Simulation summary

AlB2-type B₂Hf, uniaxial strain ε = +1.5% along [11-20]
functional: r2SCAN
mean transverse strain: -0.222 %